Simulation summary

When an O atom (bonded to 1 In and 3 Zn; 2.97 Å from the defect) at an O vacancy (charge +2; the missing O was bonded to 1 In, 1 Ga and 1 Zn; nearest metals Ga at 2.1 Å, Zn at 2.1 Å, In at 2.5 Å, Ga at 3.0 Å and Zn at 3.4 Å) in amorphous InGaZnO4 is calculated with r2SCAN meta-GGA (remark: such values missed their lab check; a learned potential made the glass), the ¹⁷O quadrupole coupling constant (C_Q) is 2.14 MHz and the EFG asymmetry parameter η is 0.45.

We ran rev-vdW-DF2 on the decomposition of adsorbed CCN to adsorbed CN and adsorbed atomic carbon over the Ni-terminated (100) surface of δ-Ni2Si (lattice constants b < a < c) (remark: this method missed its lab check) and found that its activation energy (Ea) relative to the adsorbed reactant state is 1.04 eV.

We ran r2SCAN meta-GGA on the bound F–vacancy pair, with the vacancy on the Ru site, in RuAl in #221 (F with 2 Al and 2 Ru neighbors) and found that its QTAIM atomic charge q(F) is -0.93 e and its V_Bader(F) is 10.5 Å3.

When the reaction H2* → 2 H* on Ru(0001) precovered with 1.9 dmpd per nm² (1.59 nm² cell, dmpd: 2,4-dimethylpentadienyl) is calculated with rev-vdW-DF2 (remark: not checked against measurements; an adsorbed state may be short-lived), the energy of reaction with all species adsorbed separately is -0.72 eV.

When the gas-phase reaction Al(NEt2)3 + H2S → Al(NEt2)2(SH) + HNEt2 is calculated with ωB97M(2)//PBE0-D3(BJ) (remark: not checked against measurements), the enthalpy of reaction at 298 K is -32.3 kJ/mol.

We ran PBEsol ΔSCF on r2SCAN+rVV10 geometries on a B atom (in BCl2; bonded to 2 Cl, and to 3 Mo of the surface) of the adsorbed product of the step BCl3 → BCl2* + Cl* on bare Mo(110) (coverage 0.89 per nm²) (remark: not checked against measurements; the product may have lower forms) and found that its EB(B 1s) + Φ(adsorbate-free surface) − EB(B 1s of B bonded to 3 Cl in gas-phase BCl3) is -5.20 eV.

When gaseous SiOF (name: fluorooxosilicon) is calculated with binary-encounter-Bethe (BEB) theory on Hartree-Fock orbitals with an ωB97M-V threshold (remark: not checked against measurements), the total electron ionization cross section at 12 eV is 0.0547 Å², the total electron ionization cross section at 15 eV is 0.396 Å², the total electron ionization cross section at 20 eV is 1.25 Å², the total electron ionization cross section at 30 eV is 2.79 Å², the total electron ionization cross section at 50 eV is 4.27 Å² and the total electron ionization cross section at 70 eV is 4.78 Å².

When a single Cu adatom at a close-packed step of Cu(100) is calculated with RPBE (remark: the same calculation in r2SCAN+rVV10 missed its lab check on barriers), the upper-terrace surface diffusion activation energy, hop mechanism is 0.503 eV, the barrier to adatom hopping along the ascending step edge, on the lower terrace side is 0.313 eV, the step-down diffusion barrier via the hopping mechanism, relative to the upper-edge site is 0.684 eV, the Ehrlich–Schwoebel barrier for hopping (step-descent saddle energy minus terrace saddle energy) is 0.222 eV, the interlayer diffusion barrier by the exchange (push-out) mechanism, from the upper step edge is 0.552 eV and the ES barrier for descent by exchange, E_saddle(step) − E_saddle(terrace) is 0.090 eV.

We ran HSE06 hybrid DFT on the point defect Au_Al in alpha-Al2O3 in #167 (most stable configuration of each charge state) (remark: not checked against measurements) and found that its transition level ε(0/-1) measured from the VBM is 3.70 eV, its d(ET − EV)/dp, 0/-1 level is 17 meV/GPa and its pressure coefficient of the (0/-1) transition level relative to the conduction band, as depth below the CBM is 35 meV/GPa.

We ran GGA-PBEsol on wurtzite AlN co-doped with Be on 2.08% of cation sites and O on 2.08% of anion sites (zero external stress, random alloy modelled by one Al47BeN47O SQS) (remark: not checked against measurements) and found that its lattice constant a is 3.110 Å and its lattice parameter c is 4.971 Å.

We ran rev-vdW-DF2 on CF2 adsorbed on TiN(111) terminated by a complete O layer on the sites of the next N layer (adsorbed without dissociation, 1.08/nm²) (remark: not checked against measurements; an idealized termination) and found that its adsorption energy E_ads (negative = exothermic) is -0.68 eV.

We ran ωB97X-D3(BJ) on gaseous MoSF3⁺ (singlet, cation of: trifluorosulfidomolybdenum) and found that its r(Mo-S) is 2.017 Å, its central atom–ligand distance d(Mo–F) is 1.780 Å, its F-Mo-F bond angle is 113 ° and its angle between the Mo–F and Mo–S bonds is 106 °.

We ran r2SCAN meta-GGA on an O atom (bonded to 4 In; 3.11 Å from the defect) at interstitial H (charge +1; as a hydroxyl; nearest metals In at 2.4 Å, In at 2.6 Å, In at 2.7 Å, Zn at 2.7 Å and In at 3.1 Å) in non-crystalline In–Ga–Zn oxide with [In]:[Ga]:[Zn] = 4:1:1 (remark: not checked against measurements; a learned potential made the glass; without the cell's charged background, about 0.2 eV higher per unit of positive charge; with the core hole its sign may differ) and found that its initial-state O 1s core-level binding energy shift relative to the O average in the defect-free film is -0.15 eV and its initial-state chemical shift of the O 1s XPS binding energy from the same atom's defect-free value is 0.13 eV.

We ran ωB97M-V//ωB97X-D3(BJ) on gaseous RhCl4 (name: rhodium tetrachloride) (remark: spin-contaminated) and found that its chlorine 3p content of the orbital vacated by vertical electron removal is 58 %, its rhodium 4d content of the orbital vacated by vertical electron removal is 41 % and its √⟨r²⟩ of the orbital emptied upon vertical ionization is 1.9 Å.

When cyclo[C(CCH2)CCHCHCH]* on Ni/Si-terminated NiSi(111) is calculated with rev-vdW-DF2, the d_min(C–Si), adsorbate C to surface Si is 1.89 Å, the d_min(C–Ni), adsorbate C to surface Ni is 2.31 Å and the longest C-C bond length in the adsorbate is 1.54 Å.

When the uptake of one C6H8O7 molecule by [MoO2(OH)2(H2O)](aq) to produce [MoO2(C6H7O7)(OH)](aq) with loss of 2 H2O (ligand, in any protonation state: citrate) is calculated with ωB97M-V/SMD//B3LYP-D4 with 12 explicit outer waters (remark: not checked against measurements, and ωB97M-V/SMD's mean absolute error on binding constants is 1.8 log units), the base-10 logarithm of the equilibrium constant at 25 °C is 7.7 and the standard free energy of reaction (ΔG°_r, 25 °C) is -44.1 kJ/mol.

When an O dangling bond (backed by one Hf) near the interface of amorphous HfO2 on monolayer MoS2 (2.0 Å into the amorphous HfO2 from interface 1) is calculated with HISS (remark: one site in one model; the same calculation in HSE06 missed its lab check), the (+1/-1) charge transition level above the VBM of monolayer MoS2 is 1.02 eV.

When gaseous MoCl(NCMe) (name: (acetonitrile)chloromolybdenum) is calculated with ωB97M-V//ωB97X-D3(BJ) (remark: a ground state's spin is unsure), the electronic energy difference E(quartet) − E(sextet) is 0.07 eV.

When a surface Si atom (bonded to 3 Co and 2 Si, and to I of the adsorbate; level with the adsorbate-free surface's top heavy atom) beside reacted HI (split into I (on Co and Si) and H (on Co)) on bare CoSi2(111) slab whose topmost trilayer is Si–Co–Si (surface concentration Γ = 0.91 nm⁻²) is calculated with RPBE ΔSCF on r2SCAN+rVV10 geometries (remark: its lab check passed, but had no case like this; other products may be lower), the Fermi-referenced Si 2p3/2 XPS binding energy calibrated to a single measured peak is 99.57 eV and the silicon 2p3/2 core-electron binding energy shift (ΔCEBE) from the same level in the substrate is 0.07 eV.

When the gas-phase oxygen transfer Ru(tmm)(CO)2 + N2O → RuO(tmm)(CO)2 + N2 (tmm: trimethylenemethane) is calculated with ωB97X-D3(BJ), the singlet TS entropy relative to isolated reactants (T = 298 K, p = 1 bar) is -127.3 J/(mol K) and the ZPE correction to the singlet barrier height measured from the isolated reactants is -8.3 kJ/mol.

When the etch step (*O)3Si(CH3) + HCl(g) → (*O)2SiCl(CH3) + *OH (HCl breaking the Si-O back bond) on single-silanol-terminated (101) surface of α-cristobalite SiO2 with a hydroxyl density of 4.9 nm⁻² (in-plane cell area of 1.63 nm²) is calculated with rev-vdW-DF2//r2SCAN+rVV10 (remark: not checked against measurements), the reactant adsorption energy (negative if bound) is -0.44 eV, the E_rxn (product minus isolated reactants) is 0.14 eV and the net energy change from non-interacting reactants to product at the preferred site among those tested is 0.05 eV.

We ran r2SCAN meta-GGA on lanthanum-doped wurtzite Al0.67Sc0.33N (16.7% of cation sites) ((0001)-oriented film at +1% biaxial strain, single Al24Sc16La8N48 special quasirandom structure) (remark: the same calculation in r2SCAN+rVV10 missed its lab check) and found that its thickness-mode electromechanical coupling coefficient kt² is 14.3 %.

When the surface reaction Ni(CH3CH(CH3)NC(CH2)NCH(CH3)CH3)(ads) → Ni(ads) + CH3CH(CH3)NC(CH2)NCH(CH3)CH3(ads) on NiSi2(111) (Si termination) is calculated with r2SCAN+rVV10//rev-vdW-DF2 (remark: this method puts whole depositions too far uphill), the energy of reaction with all species adsorbed separately is -0.38 eV.

We ran PBE0-D3(BJ)//ωB97X-D3(BJ) on an intermediate of the gas-phase ligand exchange TiCl4 + BH3 → TiHCl3 + BH2Cl (singlet, with both the old and the new bonds) (remark: not checked against measurements) and found that its 298 K enthalpy referenced to the isolated reactants is -73.6 kJ/mol.

When a copper substitutional on boron in hexagonal BN is calculated with r2SCAN+rVV10 with HSE06 band edges (remark: this method missed its lab check on levels), the zero-phonon line for hole capture in charge state -1 is 3.09 eV, the Franck–Condon shift for hole capture at charge -1 is 0.37 eV, the ⟨ħω⟩ (h⁺ capture, initial q = -1) is 130 meV, the classical barrier for nonradiative hole capture in charge state -1 is 4.94 eV and the emission bandwidth at 300 K for hole capture by a center of charge -1 is 0.52 eV.

When the gas-phase electron–AlOCl2 collision process yielding the AlOCl⁺ fragment ion, a neutral Cl atom and 2 free electrons is calculated with CCSD(T)//ωB97X-D3(BJ) (remark: not checked against measurements), the thermochemical threshold at 0 K is 13.20 eV.

We ran LDA on r2SCAN+rVV10 geometries on a vacuum-separated HfO2 (101) slab containing 6 cation planes and constructed from the tetragonal structure (space group P42/nmc) (indexed on a 3.6 × 3.6 × 5.2 Å cell, bare, doped with 1 Y for Hf and 1 interstitial H per 45 Å² cell, dopants in the outermost cation layer) (remark: the same calculation in r2SCAN+rVV10 missed its lab check; the doped film is only metastable; the doped film is only metastable with the dopants in the middle) and found that its segregation energy relative to the middle of the film (negative = favorable) is -2.275 eV per Y.

When polar orthorhombic (Pca21) HfO2 with Y on 6.25% of the cation sites and F on 3.12% of the anion sites (stress-free, one quasi-random Hf30Y2O62F2 cell, uniform polarization reversal with oxygen crossing the cation planes, through Pbcm) is calculated with GGA-PBEsol (remark: the same calculation in r2SCAN+rVV10 missed its lab check; real films switch at far lower fields), the intrinsic Ec from the steepest slope of the path (forward) is 17.6 MV/cm and the homogeneous-switching coercive field from the path's steepest slope, backward is 17.6 MV/cm.

When the etch step (*Si)2(*SiH)Si(NH2) + HF(g) → (*Si)2SiF(NH2) + *SiH2 (HF breaking the Si-Si dimer bond) on (2×1) Si(100) with one hydrogen atom chemisorbed on each atom of the surface dimers (in-plane cell area of 1.18 nm²) is calculated with transition-state theory on r2SCAN+rVV10 (remark: this method missed its lab check on barriers), the log₁₀[r(1 Torr, 25 °C)/s⁻¹] for reaction from the gas phase (r per free site) is -13.2, the log₁₀[r(1 Torr, 250 °C)/s⁻¹] for reaction from the gas phase (r per free site) is -6.2, the log₁₀[r(1 Torr, 600 °C)/s⁻¹] for reaction from the gas phase (r per free site) is -2.4, the log10(k/s⁻¹) for barrier crossing from the adsorbed state at 25 °C is -11.8, the log10(k/s⁻¹) for barrier crossing from the adsorbed state at 250 °C is -1.0 and the log10(k/s⁻¹) for barrier crossing from the adsorbed state at 600 °C is 4.9.

We ran ωB97M-V//ωB97X-D3(BJ) on gaseous GaMe2(NiPr2) (name: (diisopropylamido)dimethylgallium) and found that its energy change on structural relaxation of the cation after vertical ionization is -0.58 eV.

We ran scalar-relativistic MP2 on a free pair of neutral rhodium and indium atoms (pair energy minus the sum of the isolated-atom energies, lowest state found) (remark: not checked against measurements) and found that its pair potential V(r) at r = 1.5 Å is 24.98 eV, its pair potential V(r) at r = 1.6 Å is 14.48 eV, its pair potential V(r) at r = 1.8 Å is 3.176 eV, its pair potential V(r) at r = 2 Å is -1.431 eV and its pair potential V(r) at r = 2.2 Å is -2.161 eV.

We ran rev-vdW-DF2 on Ag substituting for one Si atom in the outermost atomic layer of Si-terminated PtSi(011) (axis convention b < a < c) (remark: run without spin, though it may be magnetic) and found that its Ag height above the topmost atoms of the clean surface is 0.35 Å, its Ag offset from the lattice site is 0.35 Å, its shortest d(Ag–Pt) is 2.74 Å, its shortest d(Ag–Si) is 2.81 Å, its AIM atomic charge q_Ag is 0.15 e and its maximum displacement of the host atoms is 0.18 Å.